First-principles data

FeSe2 [Pa-3]; DFT-r2SCAN; rms displacement along one axis at 298 K (Fe): 0.056 Å; rms displacement along one axis at 298 K (Se): 0.058 Å
Sb2AsTe [R-3m]; PBEsol with spin–orbit coupling; plasma energy (a): 9.0 eV; plasma energy (c): 9.0 eV
Sr6CdHf(BO3)6 [R-3]; DFT-r2SCAN; rms displacement at 298 K (Sr, c): 0.089 Å; rms displacement at 298 K (Sr, perpendicular to c): 0.092 Å; rms displacement at 298 K (Cd, c): 0.080 Å; rms displacement at 298 K (Cd, perpendicular to c): 0.086 Å; rms displacement at 298 K (Hf, c): 0.062 Å; rms displacement at 298 K (Hf, perpendicular to c): 0.069 Å
LiSbF4 [P213], electrons; r2SCAN with spin–orbit coupling; Seebeck coefficient at 300 K (doping 1e+18 per cm³): -769 μV/K; Seebeck coefficient at 300 K (doping 1e+19 per cm³): -571 μV/K; Seebeck coefficient at 300 K (doping 1e+20 per cm³): -372 μV/K; Seebeck coefficient at 300 K (doping 1e+21 per cm³): -172 μV/K
BaLaAuS3 [Cmcm], hole carriers; r2SCAN with spin–orbit coupling; highest power factor over relaxation time (300 K): 5.7 ×10¹⁰ W/(m K² s); highest power factor over relaxation time (600 K): 17 ×10¹⁰ W/(m K² s); highest power factor over relaxation time (900 K): 26 ×10¹⁰ W/(m K² s)
CaAgSb [Pnma]; HSE06 with spin–orbit coupling; undoped conductivity over relaxation time (300 K): 0.0029 ×10¹⁸ per Ω m s; undoped conductivity over relaxation time (600 K): 0.18 ×10¹⁸ per Ω m s; undoped conductivity over relaxation time (900 K): 0.87 ×10¹⁸ per Ω m s
MgHg3Te4 [I-42m]; HSE06 with spin–orbit coupling; undoped Seebeck coefficient (300 K): -694 μV/K; undoped Seebeck coefficient (600 K): -335 μV/K; undoped Seebeck coefficient (900 K): -218 μV/K
Ca3YAs3 [P213], at a temperature of 600 K; DFT-r2SCAN; frequency below which heat is carried (50%): 53 cm-1; frequency below which heat is carried (90%): 170 cm-1